Calculated properties

A neutral missing Ba atom in Cd2BaP2 (P-3m1) (in the barium-rich limit) was studied in r²SCAN+rVV10, where its formation energy before relaxation equals 5.18 eV and its change in net magnetisation equals 0.0 Bohr magnetons.
Within HSE06, a missing Te atom paired with Al at the Zn position in cubic zinc telluride (remark: Al_Zn–v_Te can rearrange into a lower defect) is found to have a metastable charge-state transition level (+3/+2) referenced to the VBM of 0.43 eV, a metastable charge-state transition level (+3/+2) under the CBM of 1.80 eV, a metastable charge-state transition level (+2/+1) referenced to the VBM of 0.38 eV and a metastable charge-state transition level (+2/+1) under the CBM of 1.86 eV.